{"formula": "Rh₃GeBi₂", "sg": "#36", "xc": "optB88-vdW", "density of states N(E) averaged over approximately E_F ± 0.4 eV [states/eV per atom]": 0.527}
{"formula": "CaZn₄Si₃", "sg": "#123", "xc": "SCAN+rVV10", "density of states N(E) averaged over approximately E_F ± 0.4 eV [states/eV per atom]": 0.187}
{"formula": "Sn3Ge3Si", "sg": "Cm", "xc": "HSE06", "density of states N(E) averaged over approximately E_F ± 0.4 eV [states/eV per atom]": 0.029}
{"formula": "HfSb2", "sg": "P4/nmm", "case": "Zr substituting for Hf, 1 in 8", "xc": "PBEsol", "density of states N(E) averaged over approximately E_F ± 0.4 eV [states/eV per atom]": 0.348}